First-principles data

We ran DFT-HSE06 on Ni_In in InAl7N8 [No. 8] (alloy with an ordered atomic arrangement) (remark: this method missed its lab check on levels) and found that its zero-phonon line energy E_ZPL for capture of a hole by the defect with charge -1 is 2.28 eV, its reorganization energy for hole capture by the q = -1 defect is 0.63 eV, its average phonon energy for hole capture in charge state -1 is 83 meV, its lower limit of the Huang-Rhys parameter for hole capture at q = -1 is 7.6, its classical activation barrier to radiationless hole capture at a centre of charge -1 is 1.09 eV and its emission peak energy for radiative hole capture in charge state -1 is 1.65 eV.
We ran r2SCAN+rVV10 with HSE06 band edges on O_i in GeAsSe [No. 52] (remark: a lower state may be missing) and found that its zero-phonon line energy E_ZPL for capture of a hole by the defect with charge -2 is 1.62 eV, its reorganization energy for hole capture by the q = -2 defect is 0.77 eV and its 300 K emission peak width (FWHM) for capture of a VBM hole by the -2 charge state is 0.47 eV.
When Nb_C in 4H-carborundum (Wyckoff 2a site, 4-fold coordinated by Si, mean neighbour distance 1.89 Å) is calculated with r2SCAN with HSE06 band edges, the no-phonon line energy for electron trapping by the defect in charge state +2 is 1.72 eV, the lattice relaxation energy for electron capture by the +2 charge state is 0.27 eV, the mean energy of the phonons coupled to electron capture by a center of charge +2 is 77 meV, the lower limit of the Huang-Rhys parameter for electron capture at q = +2 is 3.5, the classical CC-diagram barrier to nonradiative electron trapping by a defect of charge +2 is 1.93 eV and the luminescence band width at 300 K for capture of an electron by the defect with charge +2 is 0.36 eV.
When Cu_i in monoclinic diarsenic triselenide [No. 14] is calculated with DD-RSH-CAM (remark: a lower state may be missing; a charge may not be stable; this method missed its lab check on levels), the no-phonon line energy for electron trapping by the defect in charge state +2 is 1.92 eV, the lattice relaxation energy for electron capture by the +2 charge state is 0.22 eV, the vertical emission energy for radiative electron capture by the +2 state is 1.70 eV and the luminescence band width at 300 K for capture of an electron by the defect with charge +2 is 0.26 eV.
We ran DFT-HSE06 on Co_i in zinc-blende cadmium monosulfide [No. 216] (remark: a lower state may be missing; this method missed its lab check on levels) and found that its zero-phonon line energy E_ZPL for capture of a hole by the defect with charge +1 is 1.45 eV, its reorganization energy for hole capture by the q = +1 defect is 0.58 eV, its average phonon energy for hole capture in charge state +1 is 27 meV, its lower limit of the Huang-Rhys parameter for hole capture at q = +1 is 21.1, its classical activation barrier to radiationless hole capture at a centre of charge +1 is 0.34 eV and its emission peak energy for radiative hole capture in charge state +1 is 0.88 eV.
We ran r2SCAN with HSE06 band edges on B_O in hafnium zirconate (HfZrO4) [No. 4] (chemically ordered alloy, host site 2a with 2 Zr/1 Hf/1 O coordination, d_avg = 2.21 Å) (remark: a charge may not be stable) and found that its zero-phonon line energy E_ZPL for capture of a hole by the defect with charge +2 is 3.61 eV, its reorganization energy for hole capture by the q = +2 defect is 1.23 eV and its 300 K emission peak width (FWHM) for capture of a VBM hole by the +2 charge state is 0.75 eV.
When Ni_Ba in tetragonal barium metatitanate [No. 99] is calculated with r2SCAN with HSE06 band edges (remark: the perfect host is probably unstable at 0 K; this method missed its lab check on levels), the no-phonon line energy for electron trapping by the defect in charge state +1 is 1.74 eV, the lattice relaxation energy for electron capture by the +1 charge state is 0.85 eV, the mean energy of the phonons coupled to electron capture by a center of charge +1 is 65 meV, the lower limit of the Huang-Rhys parameter for electron capture at q = +1 is 13.2, the classical CC-diagram barrier to nonradiative electron trapping by a defect of charge +1 is 0.23 eV and the luminescence band width at 300 K for capture of an electron by the defect with charge +1 is 0.60 eV.
We ran r2SCAN+rVV10 with HSE06 band edges on N_i in cadmoselite (cadmium(II) selenide) (remark: a lower state may be missing) and found that its zero-phonon line energy E_ZPL for capture of a hole by the defect with charge 0 is 0.88 eV, its reorganization energy for hole capture by the q = 0 defect is 0.47 eV, its average phonon energy for hole capture in charge state 0 is 39 meV, its classical activation barrier to radiationless hole capture at a centre of charge 0 is 0.09 eV and its 300 K emission peak width (FWHM) for capture of a VBM hole by the 0 charge state is 0.40 eV.